First-principles data

formula; system; method; remark; conduction band velocity renormalization v/v_undoped at the nominal Fermi level for one electron per dopant (corrected for Brillouin-zone folding); retained spectral weight (unfolded conduction band, at the level for 1 electron/dopant) [%]; tellurium admixture in the conduction band at the level reached if each dopant gave one electron [%]; contribution of the replaced host atom to the conduction band before doping, at the Fermi level for one electron per dopant [%]
4H polytype of SiC (P6₃mc) in which tellurium occupies 0.781% of the silicon sites (3.8×10²⁰ dopants per cm³); r2SCAN cell dimensions of the dopant-free crystal, periodic neutral dopants, h site 4-fold coordinated by C, local point group 3m, spin-orbit effects excluded; LAK on r2SCAN geometries; "not checked against measurements; another form is close in energy, and other methods may prefer it"; 0.93; 89; 3.2; 0.6